Task: estimate the harmonic transition-state theory on optB88-vdW//rev-vdW-DF2 result for H transfer to the surface, BH2OC(CF3)(CHC(CF3)(O))* → BHOC(CF3)(CHC(CF3)(O))* + H*, on Ru(0001) (remark: the same calculation in rev-vdW-DF2 missed its lab check on barriers; DFT didn't follow the whole path).
Answer: lg(k_fwd/s⁻¹) at 200 °C 11.7, lg(k_fwd/s⁻¹) at 300 °C 11.8, lg(k_fwd/s⁻¹) at 400 °C 11.9, log10(k_rev/s⁻¹) at 300 °C, per site at unit coverages 9.0 and base-10 logarithm of the reactive sticking coefficient at 300 °C 0.0

Q: What does harmonic transition-state theory on rev-vdW-DF2 give for CHNH* → CH* + NH* on Al/Ni-terminated NiAl(110) (remark: this method missed its lab check on barriers)?
A: The lg(k_fwd/s⁻¹) at 200 °C is 4.2, the lg(k_fwd/s⁻¹) at 300 °C is 5.8, the lg(k_fwd/s⁻¹) at 400 °C is 6.9 and the log10(k_rev/s⁻¹) at 300 °C, per site at unit coverages is 2.2.

Q: What does harmonic transition-state theory on r²SCAN+rVV10//rev-vdW-DF2 give for the reaction Zn(C2H5)* + H* → Zn* + C2H6* on Ni(111) (remark: the same calculation in rev-vdW-DF2 missed its lab check on barriers)?
A: The log10 k_fwd (s⁻¹ per site, unit coverages) at 200 °C is -2.0, the log10 k_fwd (s⁻¹ per site, unit coverages) at 300 °C is 0.6, the log10 k_fwd (s⁻¹ per site, unit coverages) at 400 °C is 2.5 and the log10(k_rev/s⁻¹) at 300 °C, per site at unit coverages is 0.8.

Task: estimate the harmonic transition-state theory on RPBE//rev-vdW-DF2 result for the dissociation of adsorbed CH2OH into adsorbed CHOH and H on Pt(111).
Answer: lg(k_fwd/s⁻¹) at 200 °C 7.0, lg(k_fwd/s⁻¹) at 300 °C 8.0, lg(k_fwd/s⁻¹) at 400 °C 8.7 and log10(k_rev/s⁻¹) at 300 °C, per site at unit coverages 6.5